Calculated properties

Calculations on AlInAsSb (space group P3m1, #156) with GGA-PBE yield a volume of 30 Å³ per atom.